With PET-OMat-S (machine-learned potential), we obtain for ordered AlP0.6As0.4 [R3m, No. 160] a single-crystal elastic constant C44 of 38.55 GPa, a νH of 0.258, an empirical-model Hv of 6.600 GPa, a polycrystalline longitudinal elastic wave velocity vl of 6.837 km/s, a transverse wave speed cT in a polycrystalline solid of 3.907 km/s and a Debye temperature from elastic constants of 462.0 K.
Calculations on Mg3STe2 [I-4m2] with MACE-MPA-0 (machine-learned potential) yield a single-crystal elastic constant C44 of 19.11 GPa, a νH of 0.344, a polycrystalline longitudinal elastic wave velocity vl of 4.354 km/s, a transverse wave speed cT in a polycrystalline solid of 2.124 km/s and a Debye temperature from elastic constants of 227.5 K.
Calculations on ordered InP0.75Sb0.25 [R3m, No. 160] with PBEsol yield a single-crystal elastic constant C44 of 23.40 GPa, a νH of 0.317, an empirical-model Hv of 3.650 GPa, a polycrystalline longitudinal elastic wave velocity vl of 4.217 km/s, a transverse wave speed cT in a polycrystalline solid of 2.182 km/s and a Debye temperature from elastic constants of 240.8 K.
Calculations on ZrSi5C6 [P3m1, No. 156] with SevenNet-0 (machine-learned potential) yield a single-crystal elastic constant C44 of 35.50 GPa, a νH of 0.340, a polycrystalline longitudinal elastic wave velocity vl of 8.979 km/s, a transverse wave speed cT in a polycrystalline solid of 4.420 km/s and a Debye temperature from elastic constants of 656.8 K.
Calculations on rock-salt NbC [Fm-3m] (on the lattice of NbN) with PBEsol yield a single-crystal elastic constant C44 of 194.0 GPa. Experimentally, unstrained NbC (rock salt, Fm-3m) has a C44 of 150 GPa (single crystal).
With PET-MAD-S 1.6 (machine-learned potential), we obtain for yttrium indium nitride (YInN2) [P4/mmm, No. 123] a single-crystal elastic constant C44 of 105.0 GPa, a νH of 0.228, a polycrystalline longitudinal elastic wave velocity vl of 6.592 km/s, a transverse wave speed cT in a polycrystalline solid of 3.913 km/s and a Debye temperature from elastic constants of 538.5 K.
Calculations on ordered Mn3In0.5Ga0.5C [P4/mmm, No. 123] with MACE-MPA-0 (machine-learned potential) yield a single-crystal elastic constant C44 of 85.36 GPa.
With SevenNet-0 (machine-learned potential), we obtain for ordered GeHf0.5Zr0.5O3 [R3m, No. 160] a single-crystal elastic constant C44 of 30.86 GPa, a νH of 0.327, a polycrystalline longitudinal elastic wave velocity vl of 4.998 km/s, a transverse wave speed cT in a polycrystalline solid of 2.536 km/s and a Debye temperature from elastic constants of 346.4 K.
With PET-OMat-S (machine-learned potential), we obtain for CrVSb2 [P-3m1] a single-crystal elastic constant C44 of 80.67 GPa, a νH of 0.272, a polycrystalline longitudinal elastic wave velocity vl of 4.029 km/s, a transverse wave speed cT in a polycrystalline solid of 2.253 km/s and a Debye temperature from elastic constants of 271.1 K.
Calculations on cobalt mercury carbide (Co3HgC) [Pm-3m, No. 221] with PBE yield a single-crystal elastic constant C44 of 83.99 GPa and a largest local spin magnetic moment μ_spin of 0.413 Bohr magnetons.
With CHGNet 0.3.0 (machine-learned potential), we obtain for scandium bismuth iron oxide (ScBiFe2O6) [R3, No. 146] a single-crystal elastic constant C44 of 41.22 GPa, a νH of 0.332, a polycrystalline longitudinal elastic wave velocity vl of 5.013 km/s, a transverse wave speed cT in a polycrystalline solid of 2.516 km/s and a Debye temperature from elastic constants of 365.5 K.
With PBEsol, we obtain for lonsdaleite Ge (remark: doubtful) a single-crystal elastic constant C44 of 37.83 GPa, a νH of 0.216, an empirical-model Hv of 7.158 GPa, a polycrystalline longitudinal elastic wave velocity vl of 4.989 km/s, a transverse wave speed cT in a polycrystalline solid of 3.003 km/s and a Debye temperature from elastic constants of 348.0 K. In the lab, Ge (Fd-3m) shows a longitudinal speed of sound of 5.5 km/s (single crystal) and a transverse speed of sound of 3.26 km/s. In the lab, Ge (cubic, Fd-3m) shows a Poisson's ratio of 0.278. In the lab, Ge (diamond, Fd-3m) shows a Knoop hardness of 800 kgf/mm² (298 K). In the lab, Ge (phase not stated) shows a Debye temperature of 374 K (low temperature limit).